## orthorhombic iron cobalt silicide FeCoSi (space group Pnma), at 2.5 gigapascals
PBEsol+DMFT results
calculated band gap: 0.00 eV

## triclinic C$_4$H$_{12}$I$_4$N$_2$ (space group P$\bar{1}$)
M06-2X results
calculated direct band gap: 5.109 eV